{"formula": "beta-SiC", "case": "Ta_i defect, 1×10²⁰ cm⁻³ of defects in the +3 charge state, neglecting phonon-carrier scattering", "xc": "PBEsol (partly with r2SCAN force constants) + T-matrix and Boltzmann transport", "remark": "the same calculation in r2SCAN missed its lab check on dopants that give free carriers; the defect's scattering is probably a little low; may not be converged in the phonon mesh; from a small supercell, whose images affect the defect strongly; rough, as a distortion around the defect is nearly unstable", "phonon thermal conductivity at room temperature including only the defect's force-constant perturbation and not its mass [W/m·K]": 166}